Computed values

- beta-SeSn: hybrid DFT (HSE06) theoretical bandgap energy 0.5 eV [observed: SeSn (Pnma): band gap 0.9 eV (indirect)]
- Fe₂Pd in P-3m1: MACE-MPA-0 (machine-learned potential) volume per atom 13 Å³/atom